Simulation summary

* TaRu2Ge (I4/mmm): DFT-PBEsol mean atomic volume 14.5 A^3/atom
* Ga2Mg3Bi3 (Fmmm): PET-MAD-S 1.6 (machine-learned potential) mean atomic volume 24.7 A^3/atom
* Al4NPAs2 (I-42m): DFT-HSE06 mean atomic volume 18.3 A^3/atom
* Ti2TaSi6 (C222): PET-OMat-S (machine-learned potential) mean atomic volume 14.3 A^3/atom